Computed values

SiO$_2$/Si(001) (model 3), Si atom (bonded to 3 Si at 2.35 to 2.46 Å; 2.4 Å from the defect's centre; 2.5 Å into the Si from the interface) at a Si vacancy with added 2 H (charge 0; 3.4 Å into the Si from the interface) in a stack
functional: r²SCAN ΔSCF on HSE06 geometries
remark: atoms' shifts narrowly missed their lab check; one small model of the interface; the frozen core made Si's shifts 12% too large in test molecules
Si 2p core-level shift relative to the same atom in the defect-free structure: 0.07 eV

4H-SiC with a nitrided SiO$_2$ dielectric on its polar faces, Si atom (bonded to 4 O at 1.56 to 1.83 Å; 2.9 Å from the defect's centre; 3.4 Å into the amorphous SiO2 from the interface at the C face (000-1) of 4H-SiC) at an O vacancy (charge +2; 4.3 Å into the amorphous SiO2 from the interface at the C face (000-1) of 4H-SiC) in a stack
functional: HSE06 ΔSCF
remark: atoms' shifts narrowly missed their lab check; one small model of the interface; atoms move off their sites; the frozen core made Si's shifts 12% too large in test molecules
Si 2p core-level shift relative to the same atom in the defect-free structure: 2.33 eV

HfO2/SiO2 on Si0.75Ge0.25(001) strained to Si, Si atom (bonded to 3 Si at 2.36 to 2.39 Å and 1 Ge at 2.48 Å; 3.7 Å from the defect's centre; 7.4 Å into the Si0.75Ge0.25 from the Si0.75Ge0.25/SiO2 interface at the channel's upper face) at a Si vacancy (charge -1; spin moment 1 μB; 7.3 Å into the Si0.75Ge0.25 from the Si0.75Ge0.25/SiO2 interface at the channel's upper face) in a stack
functional: HSE06 ΔSCF
remark: atoms' shifts narrowly missed their lab check; one small model of the interface; the alloy is an ordered stand-in; the mean of any spin-split line; the frozen core made Si's shifts 12% too large in test molecules
Si 2p core-level shift relative to the same atom in the defect-free structure: -0.40 eV

HfO2/SiO2 on Si(001), Si atom (bonded to 1 H at 1.60 Å, 2 O at 1.67 to 1.75 Å and 2 Si at 2.32 to 2.38 Å; bonded to the added H; 0.5 Å into the Si from the Si/SiO2 interface at the channel's upper face) at interstitial H (charge -1; 0.9 Å into the Si from the Si/SiO2 interface at the channel's upper face) in a stack
functional: r²SCAN ΔSCF on HSE06 geometries
remark: atoms' shifts narrowly missed their lab check; one small model of the interface; the frozen core made Si's shifts 12% too large in test molecules
Si 2p core-level shift relative to the same atom in the defect-free structure: -1.15 eV

metal-insulator-metal stack (amorphous SiO$_2$, TiN(001) electrodes, O excess of 1.7 atoms/nm²), Si atom (bonded to 1 H at 1.50 Å and 3 O at 1.60 to 1.71 Å; bonded to the added H; 2.6 Å into the amorphous SiO2 from the electrode's outer plane) at H on O's site (2.0 Å into the amorphous SiO2 from the electrode's outer plane) in a stack
functional: LAK ΔSCF on r²SCAN geometries
remark: atoms' shifts narrowly missed their lab check; one small model of the interface; the frozen core made Si's shifts 12% too large in test molecules
Si 2p core-level shift relative to the same atom in the defect-free structure: -0.60 eV

Hf$_{0.5}$Zr$_{0.5}$O$_2$/SiO$_2$ on a (001)-oriented silicon substrate, Si atom (bonded to 1 H at 1.45 Å and 3 O at 1.59 to 1.69 Å; bonded to the added H; 2.3 Å into the amorphous SiO2 from the SiO2/Hf0.5Zr0.5O2 interface nearest the channel's lower face) at interstitial H (charge -1; 2.5 Å into the amorphous SiO2 from the SiO2/Hf0.5Zr0.5O2 interface nearest the channel's lower face) in a stack
functional: r²SCAN ΔSCF on HSE06 geometries
remark: atoms' shifts narrowly missed their lab check; one small model of the interface; atoms move off their sites; the frozen core made Si's shifts 12% too large in test molecules
Si 2p core-level shift relative to the same atom in the defect-free structure: -1.21 eV

SiO2 on Si3N4, Si atom (bonded to 3 O at 1.63 to 1.65 Å and 1 Si at 2.43 Å; 1.4 Å from the defect's centre; 4.5 Å into the amorphous SiO2 from the interface) at an O vacancy (charge 0; 5.2 Å into the amorphous SiO2 from the interface) in a stack
functional: HSE06 ΔSCF
remark: atoms' shifts narrowly missed their lab check; one small model of the interface; the frozen core made Si's shifts 12% too large in test molecules; includes this model's interface dipole
Si 2p binding energy shift relative to the average inside the defect-free amorphous Si$_3$N$_4$: 0.90 eV

fully strained Si$_{0.5}$Ge$_{0.5}$ on Si(001), Si atom (bonded to 4 Si at 2.34 to 2.60 Å; 2.1 Å from the defect's centre; 7.7 Å into the Si0.5Ge0.5 from the other interface) at a Ge vacancy (charge -2; 7.8 Å into the Si0.5Ge0.5 from the interface) in a stack
functional: r²SCAN ΔSCF on HSE06 geometries
remark: atoms' shifts narrowly missed their lab check; one small model of the interface; the frozen core made Si's shifts 12% too large in test molecules
ΔBE(Si 2p) vs. the interior average of defect-free Si$_{0.5}$Ge$_{0.5}$: -0.77 eV

o-Hf$_{0.5}$Zr$_{0.5}$O$_2$(100)/a-SiO$_2$ heterostructure, Si atom (bonded to 4 O at 1.60 to 1.63 Å; 2.9 Å from the defect's centre; 4.3 Å into the amorphous SiO2 from the interface) at an O vacancy (charge +2; 1.9 Å into the amorphous SiO2 from the interface) in a stack
functional: HSE06 ΔSCF
remark: atoms' shifts narrowly missed their lab check; one small model of the interface; the alloy is an ordered stand-in; includes a wider rearrangement of the stack; atoms move off their sites; the defect has rebonded away from its first site; the frozen core made Si's shifts 12% too large in test molecules
Si 2p core-level shift relative to the same atom in the defect-free structure: 0.54 eV

Si$_4$O$_5$N$_2$ on (001) silicon, Si atom (bonded to 1 H at 1.51 Å, 1 O at 1.66 Å and 2 Si at 2.32 to 2.35 Å; bonded to the added H; 1.1 Å into the Si from the interface) at a regular Si-Si bond with added 2 H (charge +2; 0.6 Å into the Si from the interface) in a stack
functional: r²SCAN ΔSCF on HSE06 geometries
remark: atoms' shifts narrowly missed their lab check; one small model of the interface; the frozen core made Si's shifts 12% too large in test molecules
Si 2p core-level shift relative to the same atom in the defect-free structure: 0.97 eV

tetragonal ZrSiO$_4$ in #141, pair made of a La atom occupying a Zr lattice site and H at an interstitial site, charge 0, atom: Si with 4 O at 1.58 to 1.70 Å, 2.2 Å from the defect
functional: r²SCAN ΔSCF
remark: such values missed their lab check; the frozen core may make Si's shifts 10 to 20% too large
Si 2p core-electron binding energy shift (ΔCEBE) relative to the pristine lattice: 0.45 eV
initial-state term of ΔE$_B$(Si 2p) (defective minus perfect crystal): 0.38 eV
final-state contribution to the Si 2p core-level shift relative to the perfect crystal: 0.07 eV

a-HfO$_2$/a-SiO$_2$ stack, Si atom (bonded to 4 O at 1.59 to 1.67 Å; 2.2 Å from the defect's centre; 1.0 Å into the amorphous SiO2 from the interface) at interstitial H (charge +1; 0.1 Å into the amorphous SiO2 from the interface) in a stack
functional: HSE06 ΔSCF
remark: atoms' shifts narrowly missed their lab check; one small model of the interface; the frozen core made Si's shifts 12% too large in test molecules
Si 2p core-level shift relative to the same atom in the defect-free structure: 1.05 eV

beta-Si$_3$N$_4$ in #176, pair made of a Mg atom occupying a Si lattice site and antisite Si on the N sublattice, charge +1, on the N site with 3 Si at 1.73 Å, atom: Si with 3 N at 1.88 to 2.02 Å, part of the defect
functional: PBEsol ΔSCF on r²SCAN geometries
remark: such values missed their lab check; the frozen core may make Si's shifts 10 to 20% too large
Si 2p core-electron binding energy shift (ΔCEBE) relative to the pristine lattice: -0.49 eV

4H-SiC, pair made of an Al atom occupying a Si lattice site and a native C interstitial, 4H polytype, charge +1, on the Si site with 4 C at 1.89 to 1.90 Å and the C site with 4 Si at 1.89 Å, atom: Si with 4 C at 1.84 to 1.88 Å, 2.6 Å from the defect
functional: r²SCAN ΔSCF
remark: such values missed their lab check; the frozen core may make Si's shifts 10 to 20% too large
Si 2p core-level shift relative to the same site in the perfect crystal: 0.83 eV
Si 2p core-level binding energy shift relative to the average over Si sites in the perfect crystal: 0.85 eV
initial-state component of the silicon 2p XPS chemical shift, referenced to the same crystallographic site in the defect-free host: 0.86 eV
final-state contribution to the Si 2p core-level shift relative to the same site in the perfect crystal: -0.03 eV